{"formula": "Y₂Pt₄AlSn₃ intermetallic", "sg": "P4̄m2", "xc": "r2SCAN", "PDOS(EF) of yttrium 4d orbitals per eV per atom of Y": 0.79, "PDOS(EF) of platinum 5d orbitals per eV per atom of Pt": 0.34, "PDOS(EF) of aluminum 3p orbitals per eV per atom of Al": 0.35, "PDOS(EF) of tin 5s orbitals per eV per atom of Sn": 0.032, "PDOS(EF) of tin 5p orbitals per eV per atom of Sn": 0.37}
{"formula": "francium lithium europium chloride (Fr₂LiEuCl₆)", "sg": "Fm3̄m", "xc": "r2SCAN+rVV10", "principal component of the electric field gradient at the francium site [×10²¹ V/m²]": -0.50, "ηQ(Fr)": 0.00, "principal component of the electric field gradient at the lithium site [×10²¹ V/m²]": 0.00, "principal component of the electric field gradient at the chlorine site [×10²¹ V/m²]": 4.53, "ηQ(Cl)": 0.17, "magnitude of CQ(Cl) [MHz]": 8.95}